At the DFT-PBE level, TiZrSrBaO6 [F-43m] shows a CBM effective mass of 0.62 m_e. According to DFT (LDA), rock-salt GdSb(0 0 1) (15.3 Å film) has a work function of 4.32 eV. According to DFT-PBE, a neutral vacant C site (site 2 of 2) in ζ-Nb4C3 (28-atom cell, Nb-rich) (remark: doubtful: it includes the strain energy of another functional's geometry) has an E_f of -0.46 eV. According to DFT-HSE06, the (110) surface of InAlN2 [I-42d] (8.2 Å film) has a calculated band-gap energy of 2.13 eV. In experiments on Al0.5In0.5N (alloy, wurtzite, P63mc), the optical gap is 2.56 eV (film, sputtered on sapphire, degenerate n-type 10^20-10^21 cm-3, Burstein-Moss shifted). At the LAK level, the (11-20) surface of Sn2SeTe [R-3m] (4.3 Å film) shows an electron affinity of 3.53 eV. At the PET-OMat-S (machine-learned potential) level, a neutral N vacancy in Ti4C3N [R-3m] (32-atom cell, from the pure elements) shows an E_f of 2.83 eV. According to DFT-PBE, Ga2InScO6(10-10) [P-3m1] (8.6 Å film) has a valence band maximum below the vacuum level of 6.42 eV. According to DFT-PBEsol, TiHfO4(0 0 1) [P2/c] (5.1 Å film) (remark: doubtful: it includes the strain energy of another functional's geometry) has an E_surf of 1.28 J m⁻². According to r2SCAN+D3(BJ), the (100) surface of CaBe2Ge2 [P4/nmm] (10.1 Å film) (remark: doubtful: it includes the strain energy of another functional's geometry) has an E_surf of 1.23 J m⁻². At the PET-OMAD-S (machine-learned potential) level, Al2Ga3Sb5 [Imm2] shows a ΔEf of -0.12 eV atom⁻¹. According to RPBE, a (0001) surface slab of In2O3 (about 10 Å thick) has a valence band maximum below the vacuum level of 6.23 eV. According to DFT-r2SCAN, Nb substituting for Ti in Al6WTi [P4/mmm] (1 in 4) has a N(E) within ~0.4 eV of EF of 0.277 states/eV per atom.